Simulation summary

Compound	Symmetry	Case	Method	Remark	Result
m-hafnium oxide	-	Nᵢ defect, net spin 0 μB at charge +1 and 1 μB at charge 0, in a metastable form at charge 0	HISS	depends on the cell's size; the host also self-traps holes; such values missed their lab check	FWHM at 0 K of the luminescence from hole capture by a centre of charge 0 0.56 eV
a-InGaZnO (In:Ga:Zn = 3:2:1)	-	O atom (bonded to 3 In; 3.14 Å from the defect) at an O vacancy (charge 0; the missing O was bonded to 2 In and 1 Ga; nearest metals In at 1.7 Å, In at 1.8 Å, Ga at 2.4 Å, In at 3.0 Å and Ga at 3.4 Å)	LAK on r²SCAN geometries	such values missed their lab check; a learned potential made the glass; the sign means little, as η is near 1	nuclear quadrupole coupling constant C_Q of ¹⁷O 4.46 MHz
dissociation of adsorbed AlH₃Cl into adsorbed AlH₂Cl and H on Ir(111)	-	-	optB88-vdW//rev-vdW-DF2	this method puts whole depositions too far uphill; a bond is so stretched that an adsorbate may be little more than its pieces	reaction energy E_rxn, non-interacting separate adsorbates 0.00 eV
wurtzite zinc oxide	P6₃mc	Oᵢ defect, charge +1, spin 1/2, about C1 symmetry, nucleus: O with 4 Zn at 1.93 to 1.99 Å, 2.7 Å from the atom with the most spin	HSE06	-	isotropic part of the ¹⁷O hyperfine tensor -3.43 MHz; electron–nuclear dipolar coupling constant T for ¹⁷O (A∥ = A_iso + 2T) -2.78 MHz; ¹⁷O nuclear quadrupole coupling e²Qq/h -1.22 MHz; η_EFG 0.76; atomic spin population (Voronoi partitioning) 0.014 electrons; PAW-sphere s spin population of the atom 0.001 electrons
clean W(110) surface	-	reaction Hf(NMe2)4 → Hf(NMe2)3* + NMe2* (Hf(NMe2)4 = tetrakis(dimethylamido)hafnium), 1.13 nm² cell	rev-vdW-DF2//r²SCAN+rVV10	r2SCAN+rVV10 missed its lab check on barriers; a higher saddle may lie on the way	barrier height measured from the adsorbed state 0.41 eV; ΔE_TS (vs. separated reactants) -3.00 eV
a-Si:H supercell of composition H₁₂Si₁₀₈ (hydrogen atomic fraction 10%)	-	reaction Si-H + H2O → Si-OH + H2 of one molecule with one Si-H bond, at one 1.5 Å bond picked for a low transition state, with the attacked Si bonded to H at 1.50, Si at 2.30, Si at 2.32 and Si at 2.32 Å, and the leaving H to 1 Si	r²SCAN+rVV10	not checked against measurements; a learned potential made the glass; some cells of the glass have a lower form	pre-reactive complex energy relative to the separated reactants (free molecule and empty glass) -0.50 eV
alpha-germanium	-	Ru_Ge defect, net spin 0 μB at charge 0 and 1 μB at charge -1	r2SCAN	one charge would lose its carrier to a band; depends on the cell's size; this method missed its lab check	charge-state transition level (0/−1) referenced to the VBM 0.53 eV; charge-state transition level (0/−1) under the CBM -0.08 eV
water molecule taken up intact or as two OH groups by an amorphous oxide of indium, gallium and zinc in the atomic ratio 3:1:1	-	at a site beside a void where it rests at charge 0 as two hydroxyls, with O bonded to Zn at 2.04 Å, Zn at 2.08 Å, Zn at 2.12 Å, and O bonded to Ga at 2.10 Å, In at 2.12 Å, Zn at 2.12 Å	DD-PBE0	a learned potential made the glass; not checked against measurements, and a related check on crystals missed; one site in one model	energy of the dissociated state (two OH groups) relative to the molecular state -0.50 eV
initially clean diamond(100)-(2×1) with symmetric dimers after adsorption of 11.9 F atoms per nm²	-	reaction HF(g) → F(surface) + 1/2 H2(g), 1.01 nm² cell	HSE06//r²SCAN+rVV10	r2SCAN+rVV10 missed its lab check on metals; r2SCAN+rVV10's magnetism here may be an artefact	integral reaction energy at this coverage, averaged from zero coverage -0.88 eV
reaction Ru(C2H5)Cp(CO)2* → Ru(C2H4)Cp(CO)2* + H* on Ru(0001)	-	-	harmonic transition-state theory on RPBE//rev-vdW-DF2	-	log₁₀ of the forward rate constant k_f (s⁻¹) at 200 °C 4.1; log₁₀ of the forward rate constant k_f (s⁻¹) at 300 °C 5.6; log₁₀ of the forward rate constant k_f (s⁻¹) at 400 °C 6.7; log10(k_rev/s⁻¹) at 300 °C, per site at unit coverages -4.8; log10 of the reactive uptake coefficient per gas-surface collision at T = 300 °C -11.0
amorphous Ta₂O₅ surface bearing 4.7 OH groups per nm²	-	bis(ethylcyclopentadienyl)ruthenium adsorbed on a full inhibitor layer of (dimethylamino)trimethylsilane (bound by SiMe3(NMe2) + H* → SiC3H9* + C2H7N; 3.9 per nm²), 1.27 nm² cell, gas at 10 Pa	transition-state theory on rev-vdW-DF2//r²SCAN+rVV10	not checked against measurements; crowded by its periodic images; one patch of a glass that a learned potential made; the slab has a lower form; with estimated vibrations	log10 of the equilibrium fractional coverage of the molecular (non-dissociated) precursor state at 250 °C, ignoring its reactions -8.0
single F-for-O substitution in an amorphous oxide with cation composition In:Ga:Zn = 3:1:2	-	at an O site originally bonded to In at 2.09 Å, In at 2.10 Å, In at 2.15 Å	HSE06 (relaxed in HSE06)	a learned potential made the glass; not checked against measurements; one site in one model; in a larger cell the conduction band may take its electrons; includes a lasting rearrangement of the glass	charge-state transition level (+1/−1) under the CBM -0.57 eV
(100)-oriented TiO₂/HfO₂ superlattice in the rutile structure	-	2 and 2 cation planes in turn, stress-free, space group Pc, the ideal rutile cell's axes	r²SCAN+rVV10	this method missed its lab check; the cell is polar, so this may be a frozen ferroelectric's response; undoped rutile TiO2 comes out much too soft	soft-mode wavenumber along a 192 cm⁻¹; soft phonon frequency for polarization along b 189 cm⁻¹; c-axis soft-mode frequency 166 cm⁻¹; soft-mode fraction of the ionic dielectric constant along a 0.44; soft-mode fraction of the ionic dielectric constant along b 0.27; Δε_soft/ε_ion along c 0.11
aqueous Hf–N bond scission via acid hydrolysis with H₃O⁺ in a Hf(OH)₃-NHHf(OH)₃ cluster representing the oxidized surface of hafnium nitride	-	3 further explicit waters, etchant at 1 mol/L, hydrolysis	r²SCAN-D4/SMD//B3LYP-D4	this method missed its lab check; rough, as its top isn't a saddle; the metal has fewer neighbors than in many solids, so may react far more easily than its film; the metal may hold too few waters; ωB97M-V's barriers on metals are below measured ones; forms with a further bridge, which can be much lower, were left out	Gibbs free energy of activation ΔG‡ at 25 °C for the greatest climb from the reactants or any previously reached minimum 53.7 kJ mol⁻¹; log10 of the Eyring rate constant per bond (s⁻¹) at 25 °C and 1 M etchant 3.4
gaseous CoOCl2	-	name: dichlorooxocobalt	r²SCAN-D4//ωB97X-D3(BJ)	not checked against measurements	vertical ionization potential 11.20 eV; ionization energy (adiabatic, cation rearranged) 11.30 eV; vertical EA 3.27 eV; anion vertical electron detachment energy (VEDE) 4.52 eV
one Zn atom on free-standing monolayer h-BN with an isolated B vacancy, rim-substituted by 3 O atoms	-	-	HSE06+rVV10 on r²SCAN+rVV10 geometries	not checked against measurements	out-of-plane migration barrier through the layer from the landing site 5.28 eV
bare Co(0001)	-	surface Co atom (bonded to 2 H and 9 Co; 0.1 Å above the adsorbate-free surface's top heavy atom) beside reacted CoCp2 (split into C10H8Co (on Co) and 2 × H (on Co)), coverage 1.19 per nm²	r²SCAN on r²SCAN+rVV10 geometries	other products may be lower	ground-state q_Bader(Co) 0.12 e; atoms-in-molecules (AIM) charge on Co with the core vacancy present and its charge counted 0.00 e; ground-state μ_spin(Co) 1.71 Bohr magnetons; local spin magnetic moment on Co in the core-hole state 0.37 Bohr magnetons
4H-silicon carbide	P6₃mc	Fᵢ-N_C, in its lowest form at each charge	HSE06	not checked against measurements	hydrostatic strain-induced shift in formation energy for charge state q = 0 at ΔV/V = -1.5% 127 meV; hydrostatic strain-induced shift in formation energy for charge state q = 0 at ΔV/V = +1.5% -122 meV; ΔE_form (-2% biaxial strain, (001) plane, q = 0) 311 meV; ΔE_form (+2% biaxial strain, (001) plane, q = 0) -314 meV; E_form(ε = -1%) − E_form(ε = 0), uniaxial σ ∥ [100], q = 0, lowest-energy orientation 58 meV; E_form(ε = +1%) − E_form(ε = 0), uniaxial σ ∥ [100], q = 0, lowest-energy orientation -67 meV
indium gallium zinc oxide	R3m	Sn_In defect, ordered model, charge +1	r2SCAN	-	smallest eigenvalue of the on-site force-constant matrix of Sn 17.0 eV/Å²; on-site force constant of Sn along the intermediate principal axis 27.4 eV/Å²; largest eigenvalue of the on-site force-constant matrix of Sn 27.4 eV/Å²
perovskite SrTiO3 with 1 Hf for Ti in 4 formula units	-	(001) film clamped to the lattice of SrMoO3, space group P1, pseudocubic axes a ≤ b	PBEsol	the same calculation in PBEsol on the r2SCAN+rVV10 structure missed its lab check; for one orientation of the dopants	clamped-ion permittivity ε_∞,a 5.48; ε_∞ along b 5.49; optical permittivity ε_∞ along c 5.43
B1 Lu1 Ni4	P6/mmm	(10-10) top surface, current along [-12-10], single crystal with fully diffuse surfaces	r²SCAN + a Boltzmann size-effect model	not checked against measurements; its bulk resistivity comes from a calculation that missed its lab check	ρ_film (5 nm, 295 K) 44.0 μΩ·cm; ρ_film (10 nm, 295 K) 35.7 μΩ·cm; ρ_film (20 nm, 295 K) 31.1 μΩ·cm
atomic chlorine adsorbed as a layer on N/Ti-terminated TiN(100)	-	1.07 nm² cell	rev-vdW-DF2	-	work function at an adsorbate density of 0.9 nm⁻² 4.11 eV; mean atoms-in-molecules (Bader) net charge per adsorbate at 0.9 per square nanometre -0.68 e; work function at an adsorbate density of 3.7 nm⁻² 5.66 eV; mean atoms-in-molecules (Bader) net charge per adsorbate at 3.7 per square nanometre -0.57 e; work function at an adsorbate density of 5.6 nm⁻² 6.08 eV; mean atoms-in-molecules (Bader) net charge per adsorbate at 5.6 per square nanometre -0.53 e
bilayer of α-In2Se3 (fourfold side up) on α-In2Se3 (fourfold side down) with its upper layer shifted 7/12 of the cell's long diagonal from AbBcA AbCcA stacking	-	sites lettered from the bottom, anions in capitals, AbBcA BcAaB is at 1/3	r²SCAN+rVV10	not checked against measurements	energy relative to AbBcA BcAaB stacking 16.33 meV per unit cell; perpendicular distance between facing atomic planes of neighbouring layers 3.176 Å
the Σ3 (331)/(5 5 11)[1-10] asymmetric tilt grain boundary in fcc Rh	-	-	r2SCAN	not checked against measurements	reversible work of separation into plain, relaxed crystal faces 4.54 J/m^2; bulk W_sep on the GB planes 5.22 J/m^2
PSG with a cation fraction P/(P + Si) of 1/9 (model Si₃₂P₄O₇₄)	-	reaction P-O + NH3 → P-NH2 + H-O of one molecule with one P-O bond, at one 1.58 Å bond picked for a low product, with the attacked P bonded to 4 O, and the leaving O to 1 P and 1 Si at an angle of 147° to the bond	transition-state theory on r²SCAN+rVV10	not checked against measurements; the glass is a bond-switching model; other bonds change too; may be several orders of magnitude too high; the highest of 2 saddles; the H passes by way of another atom; includes the molecule's move from another atom, where it may react more easily; a higher saddle may lie on the way; no tunnelling or back reaction	log10 rate coefficient (s⁻¹, molecule already at the bond, 25 °C) -11.5
gaseous RuEt(CO)⁻	-	singlet, anion of: carbonyl(ethyl)ruthenium	B2GP-PLYP-D3(BJ)//ωB97X-D3(BJ)	a ground state's spin is unsure	S–T gap E_triplet − E_singlet (without ZPVE) 0.51 eV
reaction intermediate of HfF₄ + TiCl₄ → HfClF₃ + TiCl₃F (ligand exchange, gas phase)	-	singlet, with both the old and the new bonds	ωB97X-D3(BJ)	-	Ti-F internuclear distance for the bond formed in going from reactants to products 1.89 Å; Ti-F MBO (bond formed on reaction) 0.54
methylated a-SiO₂ (SiOCH model) with 2.8 Si-CH₃ and 1.4 OH per nm²	-	reaction [C2H3O2]* + Ru(C6H6)(chd) → [C2H3O2]Ru(C6H6)* + chd (Ru(C6H6)(chd) = (benzene)(1,3-cyclohexadiene)ruthenium) at a full inhibitor layer of acetic acid (bound by AcOH + OH* → C2H3O2* + H2O; 0.7 per nm²), 1.45 nm² cell, gas at 10 Pa	transition-state theory on ωB97M-V//r²SCAN+rVV10	not checked against measurements; from a constrained structure, not a true saddle; one patch of a glass that a learned potential made; the products lie above the transition state; the separated products may be too high; the slab may have a lower form; with estimated vibrations	log10 of the net rate per site in s⁻¹ at 150 °C, ignoring competing reactions -37.2; log10 of the net rate per site in s⁻¹ at 250 °C, ignoring competing reactions -29.8; log10 of the net rate per site in s⁻¹ at 350 °C, ignoring competing reactions -24.9
amorphous silicon oxycarbide with 9% C and no H (modelled as Si42C10O64)	-	one Ne atom, at one cell's bottleneck, in a ring of 14 Si, 1 C and 13 O atoms, centred 2.97 Å from the nearest atom of the undisturbed glass, closest contact Ne to O 2.97 Å	rev-vdW-DF2 on r²SCAN+rVV10 geometries	not checked against measurements; the glass is a bond-switching model; the top is approximate, as no saddle converged	E_a for permeation (highest transition state on the easiest route through the glass vs. the free gas) -0.06 eV; diffusion barrier (highest point on the lowest-barrier path through the glass, relative to the lowest-energy site) 0.04 eV
nickel monophosphide	Pbca	-	r²SCAN+rVV10//rev-vdW-DF2	not checked against measurements	harmonic Gibbs free energy of formation at 200 °C from solid Ni and black phosphorus -0.477 eV atom⁻¹; harmonic Gibbs free energy of formation at 300 °C from solid Ni and black phosphorus -0.476 eV atom⁻¹; harmonic Gibbs free energy of formation at 400 °C from solid Ni and black phosphorus -0.475 eV atom⁻¹
gas-phase reaction Hf(CH3)2Cp2 + Si(OH)(NH2)3 → Hf(OSi(NH2)3)(CH3)Cp2 + CH4	-	second reactant: a molecular model of a silanol on nitride; surface modeled: silicon nitride	PW6B95-D3(BJ)//ωB97X-D3(BJ)	not checked against measurements	enthalpy of activation at 298 K (singlet pathway, from separated reactants) 2.0 kJ mol⁻¹
Ti(C₆H₆)₂(g) + 2 SiH₂I₂(g) → TiSi₂(s) + 2 C₆H₆(g) + 4 HI(g)	-	-	RPBE//rev-vdW-DF2	this method missed its lab check, putting depositions too far uphill	electronic energy of reaction 0.44 eV; free energy of reaction, ΔG_r, at 200 °C and a partial pressure of 1 bar for each gas -1.43 eV; free energy of reaction, ΔG_r, at 300 °C and a partial pressure of 1 bar for each gas -1.79 eV; free energy of reaction, ΔG_r, at 400 °C and a partial pressure of 1 bar for each gas -2.15 eV